At the r²SCAN on r²SCAN+rVV10 geometries level, a Si atom (in F2Si; bonded to 2 F, and to O and Si of the surface) of reacted SiF2 (inserted into a surface Si-O bond) on amorphous SiO$_2$ surface at a coverage of 4.1 OH per nm² (coverage 0.69 per nm²) (remark: one small patch, and a learned potential made the glass; the surface is metastable, as it has a lower form; other products may be lower) shows a net Bader charge of the silicon atom in the ground state of 2.34 e, a Bader charge of Si with the core hole (hole charge included) of 2.22 e and a Bader electron gain ΔN of the adsorbate in response to core ionization (overestimates the transferred charge) of 0.85. According to rev-vdW-DF2, substitutional Pt at the Ta site 3.3 Å below the Si-terminated TaSi$_2$(10$\bar{1}$2) surface has a vertical position of Pt above the clean surface's outermost atoms of -3.51 Å, a distance of Pt from the ideal lattice position of 0.22 Å, a shortest Pt–Si distance of 2.49 Å, a Bader effective charge of Pt of -1.16 e and a greatest distance moved by a host atom of 0.29 Å. At the r²SCAN ΔSCF level, an O atom (neighbours Zn at 1.88 Å (which has 3 O), In at 2.12 Å (5 O), In at 2.19 Å (5 O); 2.44 Å from the defect) at an O vacancy (charge +2; the missing O was bonded to 1 In and 3 Zn; nearest metals In at 2.1 Å, Zn at 2.3 Å, Zn at 2.5 Å, Zn at 2.8 Å and Ga at 3.4 Å) in a-InGaZnO (In:Ga:Zn = 1:1:2) (remark: not checked against measurements; a learned potential made the glass; without the cell's charged background, about 0.2 eV higher per unit of positive charge) shows an E$_B$(O 1s) − ⟨E$_B$(O 1s, defect-free film)⟩ of -0.20 eV. At the HSE06 on r²SCAN+rVV10 geometries level, a free-standing (100) film of 6 cation layers cut from antipolar orthorhombic (Pbca) HfO2 (indexed on a 10.0 × 5.2 × 5.0 Å cell, with 2 × (O replaced by NH) on each face per 26 Å² cell) (remark: this method missed its lab check; sensitive to the arrangement of H; the k-mesh can miss a band edge) shows a depth of the bulk valence band maximum below the average of the two surface vacuum levels of 7.02 eV. According to r²SCAN, Ga on Ge's site at the Lomer edge dislocation in Ge (Fd-3m) (Burgers vector 1/2⟨110⟩, line along ⟨110⟩, glide plane (001), core structure: 5/7 ring, one defect per 16.1 Å of line) (remark: the crystal between the cell's cores is strongly sheared) has a d$_{min}$(Ga–X) in bulk, X = any neighboring atom, charge state -1 of 2.43 Å and a Löwdin atomic charge on Ga in the bulk (q = -1) of -0.12 e. According to harmonic transition-state theory on rev-vdW-DF2, the reaction WCp2* + H* → W(Cp)* + CpH* on W(110) (remark: this method missed its lab check on barriers; the saddle is only one stage's, and another may be higher; DFT didn't follow the whole path) has a common logarithm of the rate constant of the forward reaction in s⁻¹ per site, at 200 °C and unit coverages of -9.7, a common logarithm of the rate constant of the forward reaction in s⁻¹ per site, at 300 °C and unit coverages of -5.8, a common logarithm of the rate constant of the forward reaction in s⁻¹ per site, at 400 °C and unit coverages of -3.0 and a log10 k$_b$ (s⁻¹ per site, unit coverages) at 300 °C of 1.7. At the r²SCAN level, an O atom (bonded to 2 In and 2 Zn; to 2 In and 1 Zn without the defect; 2.51 Å from the defect) at interstitial H (charge -1; as H on metal; nearest metals Zn at 1.7 Å, In at 2.0 Å, Zn at 2.1 Å, Ga at 2.7 Å and Ga at 3.4 Å) in a-InGaZnO$_4$ obtained at a quenching rate of 270 K ps⁻¹ (remark: such values missed their lab check; a learned potential made the glass; usually not the lowest form at this charge) shows a NQCC C_Q for ¹⁷O of 2.46 MHz and an EFG tensor asymmetry of 0.63. According to HSE06 on r²SCAN+rVV10 geometries, zinc blende GaN co-doped with 8.33% Sr and 8.33% Sn on the cation sites (stress-free, one quasi-random Ga40Sr4Sn4N48 cell) (remark: not checked against measurements) has an energy above the wurtzite phase of 19.9 meV per formula unit.